Simulation summary

Within r2SCAN, AlN:Si (P6_3mc, N_Si = 6.7×10²⁰ cm⁻³, substitutional on 1.39% of the Al sublattice) (periodic array of neutral dopants, at the undoped r2SCAN lattice, site symmetry m, no spin-orbit coupling) (remark: not checked against measurements; another form is close in energy, and other methods may prefer it; one dopant per cell can't show mixed charge states) is found to have a number of free carriers per dopant in the host's bands of 0.00.
Within LAK on r2SCAN geometries, rutile GeO₂:Hf (P42/mnm) with Hf_Ge on 2.08% of Ge sites, 7.5×10²⁰ cm⁻³ (periodic array of neutral dopants, at the undoped r2SCAN lattice, no spin-orbit coupling) (remark: not checked against measurements) is found to have a number of free carriers per dopant in the host's bands of 0.00.
HfS2 (P-3m1) with P on 2.08% of the S sites (6.2×10²⁰ cm⁻³) (bulk layered crystal, periodic array of neutral dopants, at the undoped r2SCAN+rVV10 lattice, no spin-orbit coupling) was studied in r2SCAN on r2SCAN+rVV10 geometries (remark: not checked against measurements; one dopant per cell can't show mixed charge states), where its number of free carriers per dopant in the host's bands equals 0.00.
Hf_Ti-doped TiO₂ anatase (I41/amd) at 1.56% Ti-site occupancy (4.6×10^20 cm^-3) (periodic array of neutral dopants, at the undoped r2SCAN lattice, no spin-orbit coupling) was studied in TASK on r2SCAN geometries (remark: not checked against measurements), where its number of free carriers per dopant in the host's bands equals 0.00.